Calculated properties

With r2SCAN+rVV10, we obtain for Ba2PCl [R-3m] a density of 4.07 g/cm³ and a cohesive energy of 4.32 eV/atom. In experiments on it, the density is 4.01 g/cm³ (anti-α-NaFeO2 type).

Calculations on TlLaSe2 [R-3m] with r2SCAN+rVV10 yield a density of 6.57 g/cm³, an energy above competing phases of -4 meV/atom and a cohesive energy of 4.64 eV/atom.

Calculations on Mg2VN3 [Cmc21] with r2SCAN yield a density of 3.27 g/cm³, an energy above competing phases of -120 meV/atom and a cohesive energy of 4.90 eV/atom.

Calculations on vacancy-ordered double perovskite cesium titanium(IV) bromide with r2SCAN+rVV10 yield a density of 4.40 g/cm³ and a cohesive energy of 3.47 eV/atom.

With r2SCAN, we obtain for tetragonal silver thiogallate a density of 4.66 g/cm³, an energy above competing phases of -71 meV/atom and a cohesive energy of 3.54 eV/atom. Experiment gives it a density of 4.72 g/cm³ (chalcopyrite, X-ray).

With r2SCAN+rVV10, we obtain for Ca2SbBr [R-3m, #166] a density of 3.73 g/cm³, an energy above competing phases of 58 meV/atom and a cohesive energy of 3.78 eV/atom.

Calculations on TlYTe2 [R-3m] with r2SCAN+rVV10 yield a density of 6.68 g/cm³, an energy above competing phases of -53 meV/atom and a cohesive energy of 4.17 eV/atom. In the lab, it shows a density of 6.49 g/cm³ (α-NaFeO2 type, X-ray density).

With PBEsol, we obtain for Rh5LaSi2 [Immm, #71] a density of 9.36 g/cm³ and a states at Fermi level of 0.54 per eV per atom.